Simulation summary

Crystal & System & Functional & Remark & Result \\
\hline
H$_3$PO$_4$ attack on a Ge(OH)$_3$-OSi(OH)$_3$ cluster representing oxidized SiGe with Ge–O bond rupture in aqueous medium & associative pathway, 3 additional explicit waters, etchant concentration 1 mol/L & r2SCAN-D4/SMD//B3LYP-D4 & this method missed its lab check & Gibbs energy barrier at 25 °C (largest rise from the reactants or any minimum reached first) 40.0 kJ/mol; log10 of the Eyring rate per bond in s⁻¹ (25 °C, 1 mol/L of etchant) 5.8 \\
Si–N bond cleavage in Si(NH$_2$)$_2$F-NHSiH$_3$ (silicon nitride cluster model) via acid hydrolysis with aqueous H$_3$O⁺ & associative pathway, 4 additional explicit waters, etchant concentration 1 mol/L & PBE0-D3(BJ)/SMD//B3LYP-D4 & this method missed its lab check; probably overstates the barrier, as another protonated group would leave first; ωB97M-V's Si-N barriers are far below those from measured etch rates & Gibbs energy barrier at 25 °C (largest rise from the reactants or any minimum reached first) 30.2 kJ/mol; log10 of the Eyring rate per bond in s⁻¹ (25 °C, 1 mol/L of etchant) 7.5 \\
aqueous cleavage of the Si-O bond of Si(OSiH3)2(CH3)-OSiH3 (a cluster model of a low-k organosilicate) by acetic acid & 3 additional explicit H₂O, etchant at 1 mol L⁻¹, alternative pathway (associative) rather than the lowest found & ωB97M-V/SMD//B3LYP-D4 & this method missed its lab check & Gibbs energy barrier at 25 °C (largest rise from the reactants or any minimum reached first) 100.6 kJ/mol \\
aqueous Sc-O scission with the HF/H$_3$O⁺ pair as the etchant (Sc(OH)$_2$(H$_2$O)-OSc(OH)$_2$(H$_2$O) cluster for Sc$_2$O$_3$) & microsolvated by 3 additional H2O, c(preassociated etchant) = 1 mol/L, entering ligand first adds to the metal center & ωB97M-V/C-PCM//B3LYP-D4 & this method missed its lab check; the metal has fewer neighbors than in many solids, so may react far more easily than its film; the metal may hold too few waters; ωB97M-V's barriers on metals are below measured ones; forms with a further bridge, which can be much lower, were left out & Gibbs energy barrier at 25 °C (largest rise from the reactants or any minimum reached first) 71.1 kJ/mol; log10 of the Eyring rate per bond in s⁻¹ (25 °C, 1 mol/L of preassociated etchant) 0.3 \\
the aqueous cleavage of the Si-H bond of Si(SiH3)(CH3)(OH)-H (a cluster model of silicon with carbon) by water & 3 further explicit waters, in pure water, associative path & LC-ωPBE-D3(BJ)/SMD//B3LYP-D4 & this method missed its lab check & Gibbs energy barrier at 25 °C (largest rise from the reactants or any minimum reached first) 118.8 kJ/mol; log10 of the Eyring rate per bond in s⁻¹ (25 °C, in pure water) -8.0 \\
the aqueous cleavage of the Zn-O bond of Zn(OH)(H2O)2-OZn(OH)(H2O)2 (a cluster model of an oxide of In, Ga, Zn or Sn, such as IGZO or ITO) by HF & 3 further explicit waters, etchant at 1 mol/L, an alternative to the lowest path found, a path on which the metal first binds the new group & ωB97M-V/SMD//B3LYP-D4 & this method missed its lab check; the metal has fewer neighbors than in many solids, so may react far more easily than its film; the metal may hold too few waters; ωB97M-V's barriers on metals are below measured ones; forms with a further bridge, which can be much lower, were left out & Gibbs energy barrier at 25 °C (largest rise from the reactants or any minimum reached first) 39.6 kJ/mol \\
the aqueous cleavage of the Si-Si bond of SiH2(SiH3)-SiH3 (a cluster model of silicon) by water (helped by ethylenediamine) & 3 further explicit waters, etchant at 1 mol/L, associative path & ωB97M-V/C-PCM//B3LYP-D4 & this method missed its lab check & Gibbs energy barrier at 25 °C (largest rise from the reactants or any minimum reached first) 74.6 kJ/mol; log10 of the Eyring rate per bond in s⁻¹ (25 °C, 1 mol/L of etchant) -0.3 \\
cleavage of the Sc–O bond by aqueous F⁻ in the Sc(OH)$_2$(H$_2$O)-OSc(OH)$_2$(H$_2$O) cluster model of Sc$_2$O$_3$ & 3 extra explicit H2O, [etchant] = 1 M, incoming ligand coordinates to the metal first & LC-ωPBE-D3(BJ)/SMD//B3LYP-D4 & this method missed its lab check; the metal has fewer neighbors than in many solids, so may react far more easily than its film; the metal may hold too few waters; ωB97M-V's barriers on metals are below measured ones; forms with a further bridge, which can be much lower, were left out & Gibbs energy barrier at 25 °C (largest rise from the reactants or any minimum reached first) 45.9 kJ/mol; log10 of the Eyring rate per bond in s⁻¹ (25 °C, 1 mol/L of etchant) 4.8 \\
aqueous-phase scission of the Si-O linkage by H$_3$PO$_4$ in the Si(CH$_3$)(OH)$_2$-OSiH$_3$ cluster representing a low-κ SiCOH dielectric & 3 additional explicit H₂O, etchant at 1 mol L⁻¹, alternative pathway (associative) rather than the lowest found & ωB97M-V/SMD//B3LYP-D4 & this method missed its lab check; a structure keeps a stray imaginary mode & Gibbs energy barrier at 25 °C (largest rise from the reactants or any minimum reached first) 90.0 kJ/mol \\
cleavage of the Ga–O bond by aqueous F⁻ in the Ga(OH)$_2$(H$_2$O)-OGa(OH)$_2$(H$_2$O) cluster model of Ga$_2$O$_3$ & 3 extra explicit H2O, [etchant] = 1 M, incoming ligand coordinates to the metal first & ωB97M-V/C-PCM//B3LYP-D4 & this method missed its lab check; the metal has fewer neighbors than in many solids, so may react far more easily than its film; the metal may hold too few waters; ωB97M-V's barriers on metals are below measured ones; forms with a further bridge, which can be much lower, were left out & Gibbs energy barrier at 25 °C (largest rise from the reactants or any minimum reached first) 24.9 kJ/mol; log10 of the Eyring rate per bond in s⁻¹ (25 °C, 1 mol/L of etchant) 8.4 \\
water attack on cluster-modeled SiGe (Ge(SiH$_3$)(OH)$_2$-SiH$_3$) with Ge-Si bond rupture in aqueous solution & 3 additional explicit water molecules, pure water, associative mechanism & LC-ωPBE-D3(BJ)/SMD//B3LYP-D4 & this method missed its lab check; ωB97M-V's barriers for Ge and SiGe are far above those from measured etch rates & Gibbs energy barrier at 25 °C (largest rise from the reactants or any minimum reached first) 170.8 kJ/mol; log10 of the Eyring rate per bond in s⁻¹ (25 °C, in pure water) -17.1 \\
aqueous cleavage of the Si-O bond of Si(CH2SiH3)(OH)2-OSiH3 (a cluster model of a low-k film or a silane's monolayer) by H3PO4 & 3 additional explicit H₂O, etchant at 1 mol L⁻¹, alternative pathway (associative) rather than the lowest found & ωB97M-V/SMD//B3LYP-D4 & this method missed its lab check & Gibbs energy barrier at 25 °C (largest rise from the reactants or any minimum reached first) 89.9 kJ/mol \\
aqueous oxidation of the Si-Si bond of SiH3-SiH3 (a cluster model of silicon) by HO2⁻ & 1 M etchant, 3 extra explicit solvent waters, competing path to the lowest found, oxidation in multiple steps & PBE0-D3(BJ)/SMD//B3LYP-D4 & this method missed its lab check & Gibbs energy barrier at 25 °C (largest rise from the reactants or any minimum reached first) 50.6 kJ/mol \\
aqueous cleavage of the Si-O bond of SiF3-OSi(CH3)3 (a cluster model of a silylated oxide or low-k film) by water & 3 additional explicit water molecules, pure water, associative mechanism & PBE0-D3(BJ)/SMD//B3LYP-D4 & this method missed its lab check; a lower path may exist & Gibbs energy barrier at 25 °C (largest rise from the reactants or any minimum reached first) 76.2 kJ/mol; log10 of the Eyring rate per bond in s⁻¹ (25 °C, in pure water) -0.6 \\
the aqueous cleavage of the Ga-O bond of Ga(OH)2(H2O)-OSn(OH)3 (a cluster model of an oxide of In, Ga, Zn or Sn, such as IGZO or ITO) by H2O2 (keeping its O-O bond) & 3 further explicit waters, etchant at 1 mol/L, a path on which the metal first binds the new group & ωB97M-V/SMD//B3LYP-D4 & this method missed its lab check; the metal has fewer neighbors than in many solids, so may react far more easily than its film; the metal may hold too few waters; ωB97M-V's barriers on metals are below measured ones; forms with a further bridge, which can be much lower, were left out & Gibbs energy barrier at 25 °C (largest rise from the reactants or any minimum reached first) 59.3 kJ/mol; log10 of the Eyring rate per bond in s⁻¹ (25 °C, 1 mol/L of etchant) 2.4 \\
cleavage of the Si–O bond by aqueous F⁻ in the Si(OSiH$_3$)$_3$-OH cluster model of SiO$_2$ & associative pathway, 3 additional explicit waters, etchant concentration 1 mol/L & LC-ωPBE-D3(BJ)/SMD//B3LYP-D4 & this method missed its lab check & Gibbs energy barrier at 25 °C (largest rise from the reactants or any minimum reached first) 97.7 kJ/mol; log10 of the Eyring rate per bond in s⁻¹ (25 °C, 1 mol/L of etchant) -4.3 \\
the aqueous cleavage of the Ge-Si bond of Ge(SiH3)(OH)2-SiH3 (a cluster model of SiGe) by OH⁻ with N(CH3)4⁺ & 3 further explicit waters, etchant at 1 mol/L, its parts already together, associative path & LC-ωPBE-D3(BJ)/SMD//B3LYP-D4 & this method missed its lab check; ωB97M-V's barriers for Ge and SiGe are far above those from measured etch rates & Gibbs energy barrier at 25 °C (largest rise from the reactants or any minimum reached first) 78.8 kJ/mol; log10 of the Eyring rate per bond in s⁻¹ (25 °C, 1 mol/L of preassociated etchant) -1.0 \\
Zn(OH)(H$_2$O)$_2$-OIn(OH)$_2$(H$_2$O) + OH⁻ reaction in water (Zn-O cleavage, cluster model of In, Ga, Zn or Sn oxide, e.g. IGZO, ITO) & 1 M etchant, +3 explicit H2O, hydrolytic cleavage & ωB97M-V/SMD//B3LYP-D4 & this method missed its lab check; the metal has fewer neighbors than in many solids, so may react far more easily than its film; the metal may hold too few waters; ωB97M-V's barriers on metals are below measured ones; forms with a further bridge, which can be much lower, were left out & Gibbs energy barrier at 25 °C (largest rise from the reactants or any minimum reached first) 47.8 kJ/mol; log10 of the Eyring rate per bond in s⁻¹ (25 °C, 1 mol/L of etchant) 4.4 \\
the aqueous cleavage of the Nb-N bond of NbO(OH)2-NHNbO(OH)2 (a cluster model of the oxidised surface of a nitride of Nb) by H3PO4 & 3 further explicit waters, etchant at 1 mol/L, a path on which the metal first binds the new group & ωB97M-V/C-PCM//B3LYP-D4 & this method missed its lab check; another path, with a much lower barrier, may be taken instead; the metal has fewer neighbors than in many solids, so may react far more easily than its film; the metal may hold too few waters; ωB97M-V's barriers on metals are below measured ones; forms with a further bridge, which can be much lower, were left out & Gibbs energy barrier at 25 °C (largest rise from the reactants or any minimum reached first) 26.4 kJ/mol; log10 of the Eyring rate per bond in s⁻¹ (25 °C, 1 mol/L of etchant) 8.2 \\
NH$_3$-assisted hydrolysis of the Si-Br bond of Si(SiH$_3$)$_3$-Br (cluster model of halogen-etched Si) in water & 3 additional explicit H₂O, etchant at 1 mol L⁻¹, alternative pathway (associative) rather than the lowest found & ωB97M-V/C-PCM//B3LYP-D4 & this method missed its lab check; rough, as a constrained structure stands in for a saddle & Gibbs energy barrier at 25 °C (largest rise from the reactants or any minimum reached first) 34.5 kJ/mol \\
Si–O bond cleavage in SiH$_3$–OSiH$_3$ (HSQ cluster model) by H$_3$PO$_4$ in aqueous solution & adduct-free direct pathway, 1 M etchant, 3 added explicit waters & ωB97M-V/SMD//B3LYP-D4 & this method missed its lab check; a lower path may exist & Gibbs energy barrier at 25 °C (largest rise from the reactants or any minimum reached first) 62.3 kJ/mol; log10 of the Eyring rate per bond in s⁻¹ (25 °C, 1 mol/L of etchant) 1.9; log10 of the second-order Eyring rate constant per bond in L mol⁻¹ s⁻¹ (25 °C, dilute limit) 1.9 \\
wet-etch reaction in which aqueous HF$_2$⁻ breaks the Si-Si bond of silicon modeled as a Si(SiH$_3$)F$_2$-SiH$_3$ cluster & associative pathway, 3 additional explicit waters, etchant concentration 1 mol/L & DLPNO-CCSD(T)/CBS//B3LYP-D4 plus ωB97M-V/SMD solvation & this method missed its lab check & Gibbs energy barrier at 25 °C (largest rise from the reactants or any minimum reached first) 72.8 kJ/mol; log10 of the Eyring rate per bond in s⁻¹ (25 °C, 1 mol/L of etchant) 0.0 \\
GeH(GeH$_3$)F-H oxidation at the Ge-H bond (Ge cluster model, oxidant: H$_2$O$_2$, solvent: water) & 3 extra explicit H2O, [etchant] = 1 M, one-step oxidation, not the lowest path found & PBE0-D3(BJ)/SMD//B3LYP-D4 & this method missed its lab check; ωB97M-V's barriers for Ge and SiGe are far above those from measured etch rates & Gibbs energy barrier at 25 °C (largest rise from the reactants or any minimum reached first) 137.1 kJ/mol \\
the aqueous cleavage of the Ge-H bond of GeH(GeH3)2-H (a cluster model of germanium) by water & no further explicit waters, etchant at 1 mol/L, direct path with no adduct & PBE0-D3(BJ)/SMD//B3LYP-D4 & this method missed its lab check; ωB97M-V's barriers for Ge and SiGe are far above those from measured etch rates & Gibbs energy barrier at 25 °C (largest rise from the reactants or any minimum reached first) 206.0 kJ/mol; log10 of the Eyring rate per bond in s⁻¹ (25 °C, in pure water) -23.3 \\
water attack on SiH$_2$(OH)–OSiH$_3$ (molecular model of hydridosilsesquioxane) in the aqueous phase with cleavage of the Si–O bond & 3 additional explicit water molecules, pure water, associative mechanism & PBE0-D3(BJ)/SMD//B3LYP-D4 & this method missed its lab check & Gibbs energy barrier at 25 °C (largest rise from the reactants or any minimum reached first) 77.4 kJ/mol; log10 of the Eyring rate per bond in s⁻¹ (25 °C, in pure water) -0.8 \\
oxidative attack of aqueous HO$_2$⁻ on the Ga–P bond of the Ga(OH)$_2$(H$_2$O)–PH$_2$ cluster model of GaP & stepwise oxidative pathway, 1 M etchant, 3 added explicit waters & ωB97M-V/C-PCM//B3LYP-D4 & this method missed its lab check; B3LYP-D4 and ωB97M-V disagree, so the saddle may be misplaced; probably too high, as this functional overestimates saddles with a long O-O bond; the metal has fewer neighbors than in many solids, so may react far more easily than its film; the metal may hold too few waters; ωB97M-V's barriers on metals are below measured ones & Gibbs energy barrier at 25 °C (largest rise from the reactants or any minimum reached first) 112.5 kJ/mol; log10 of the Eyring rate per bond in s⁻¹ (25 °C, 1 mol/L of etchant) -6.9 \\
bond-breaking attack by aqueous HF, with H$_3$O⁺ present, on the Sn–O bond of the Sn-silicate model cluster Sn(OH)$_3$–OSi(OH)$_3$ & microsolvated by 3 additional H2O, c(preassociated etchant) = 1 mol/L, entering ligand first adds to the metal center & ωB97M-V/SMD//B3LYP-D4 & this method missed its lab check; the metal has fewer neighbors than in many solids, so may react far more easily than its film; the metal may hold too few waters; ωB97M-V's barriers on metals are below measured ones; forms with a further bridge, which can be much lower, were left out & Gibbs energy barrier at 25 °C (largest rise from the reactants or any minimum reached first) 71.2 kJ/mol; log10 of the Eyring rate per bond in s⁻¹ (25 °C, 1 mol/L of preassociated etchant) 0.3 \\
Si–H bond cleavage in SiF$_3$-H by OH⁻ in aqueous solution & 3 additional explicit H₂O, etchant at 1 mol L⁻¹, alternative pathway (associative) rather than the lowest found & r2SCAN-D4/SMD//B3LYP-D4 & this method missed its lab check; rough, as a constrained structure stands in for a saddle & Gibbs energy barrier at 25 °C (largest rise from the reactants or any minimum reached first) 77.8 kJ/mol \\
Si-N bond-breaking reaction in wet etching of silicon nitride by aqueous F⁻ (cluster model Si(NH$_2$)$_2$F-NH$_2$) & 3 additional explicit H₂O, etchant at 1 mol L⁻¹, alternative pathway (associative) rather than the lowest found & PBE0-D3(BJ)/SMD//B3LYP-D4 & this method missed its lab check; ωB97M-V's Si-N barriers are far below those from measured etch rates & Gibbs energy barrier at 25 °C (largest rise from the reactants or any minimum reached first) 89.3 kJ/mol \\
aqueous cleavage of the Si-N bond of Si(NH2)2(OH)-NHSiH3 (a cluster model of silicon nitride) by NH2OH (by its O) & associative pathway, 3 additional explicit waters, etchant concentration 1 mol/L & LC-ωPBE-D3(BJ)/SMD//B3LYP-D4 & this method missed its lab check; probably overstates the barrier, as another protonated group would leave first; ωB97M-V's Si-N barriers are far below those from measured etch rates & Gibbs energy barrier at 25 °C (largest rise from the reactants or any minimum reached first) 60.2 kJ/mol; log10 of the Eyring rate per bond in s⁻¹ (25 °C, 1 mol/L of etchant) 2.2 \\
F⁻-induced Si–C bond scission in Si(OH)F$_2$–CH$_3$ (low-k SiCOH cluster model) in aqueous solution & associative pathway, 3 additional explicit waters, etchant concentration 1 mol/L & LC-ωPBE-D3(BJ)/SMD//B3LYP-D4 & this method missed its lab check & Gibbs energy barrier at 25 °C (largest rise from the reactants or any minimum reached first) 159.3 kJ/mol; log10 of the Eyring rate per bond in s⁻¹ (25 °C, 1 mol/L of etchant) -15.1 \\
Ge-H bond cleavage in Ge(SiH$_3$)$_2$(OH)-H (SiGe cluster model) by aqueous HF$_2$⁻ & adduct-free direct pathway, 1 M etchant, 3 added explicit waters & ωB97M-V/C-PCM//B3LYP-D4 & this method missed its lab check; ωB97M-V's barriers for Ge and SiGe are far above those from measured etch rates & Gibbs energy barrier at 25 °C (largest rise from the reactants or any minimum reached first) 110.7 kJ/mol; log10 of the Eyring rate per bond in s⁻¹ (25 °C, 1 mol/L of etchant) -6.6 \\